Computed values

Task: estimate the HSEsol result for GaAs (100) (space group P4_2/mnm) (thickness t = 17.3 Å).
Answer: ionization energy 5.52 eV
In experiments on GaAs (F-43m), the ionisation energy is 5.29 eV ((100) face, c(4x4) reconstructed surface).